Calculated properties

crystal; system; functional; unit cell dimension a [Å]; average distance from the dopant site to its 11 nearest neighbors [Å]; volume change per atom [%]
G-phase Al12Mn; Au on the Al site, 2.08% Au substitution; r2SCAN meta-GGA; 7.419; 2.774; 0.218